First-principles data

formula & symmetry & case & method & remark & result \\
\hline
amorphous InGaZnO4 (cooled at 3 K/ps) & - & Zn atom (bonded to 4 O at 1.92 to 1.95 Å), defect-free, quenched sample 5 & HSE06 on r2SCAN geometries & such values missed their lab check; a learned potential made the glass & quadrupole coupling C_Q of ⁶⁷Zn 12.4 MHz \\
Ru & P6$_3$/mmc & Hf diffusion by exchange with a vacancy, substituting for Ru, as a complex with a vacant Ru site & PBEsol on r2SCAN geometries & the same calculation in r2SCAN missed its lab check on differences between solutes & activation energy of diffusion with equilibrium vacancies 5.02 eV; activation energy of diffusion at a fixed vacancy concentration 1.97 eV \\
gas-phase protolysis WH2Cp2 + CH3OH → WH2(CH3O)Cp + CpH & - & - & ωB97X-D3(BJ) & - & reaction entropy at 298 K and 1 bar 39.6 J/(mol K); zero-point contribution to the reaction enthalpy -7.1 kJ/mol \\
fluorinated β-Ga$_2$O$_3$(010) with 11.6×10¹⁴ F/cm² & - & ligand transfer F* + GaCl3 → Cl* + GaFCl2, which hands Cl to a top Ga atom (originally bonded to 3 F and 2 O), periodic surface cell, 1.37 nm² in area & transition-state theory on rev-vdW-DF2//r2SCAN+rVV10 & r2SCAN+rVV10 missed its lab check on barriers; a higher saddle may lie on the way; a lower path may exist; the products lie above the transition state; the surface is metastable, as it has a lower form & log10 of the rate constant of crossing the barrier in s⁻¹ (from the adsorbed state, 150 °C) 4.2; log10 of the rate constant of crossing the barrier in s⁻¹ (from the adsorbed state, 250 °C) 5.9; log10 of the rate constant of crossing the barrier in s⁻¹ (from the adsorbed state, 350 °C) 7.0 \\
amorphous SiO$_2$ surface with an OH density of 4.1 nm⁻² & - & reaction O-H* + SiMe3(NMe2) → O-SiMe3* + HNMe2 (SiMe3(NMe2) = (dimethylamino)trimethylsilane), 1.45 nm² of surface per supercell & HSE06-D3(BJ)//r2SCAN+rVV10 & r2SCAN+rVV10 missed its lab check on barriers; one patch of a glass that a learned potential made; the saddle may be that of another motion; the slab has a lower form & activation barrier (from the adsorbed state) 0.64 eV; transition-state energy (relative to the separated reactants) -0.54 eV \\
MgCl$_2$(s) & R-3m & etch reaction MgCl2(s) + 2 NH3(g) → MgCl2(NH3)2(g) & RPBE//r2SCAN+rVV10 & only r2SCAN+rVV10 has a lab check's verdict & overall reaction energy per atom removed -0.35 eV \\
wurtzite GaN with Mg on 2.08% of the cation sites and O on 2.08% of the anion sites & - & stress-free, one quasi-random Ga47MgN47O cell, single domain & DFT (PBEsol) & not checked against measurements & piezoelectric constant e33 0.77 C/m²; piezoelectric constant e31 -0.44 C/m²; piezoelectric constant e15 -0.30 C/m²; piezoelectric constant e31,f of a clamped film -0.63 C/m² \\
gas-phase dissociative electron attachment e⁻ + Nb(NMe2)5 → Nb(NMe2)4⁻ + NMe2 & - & - & PBE0-D3(BJ)//ωB97X-D3(BJ) & not checked against measurements; a ground state's spin is unsure & thermochemical threshold energy at 0 K 2.30 eV \\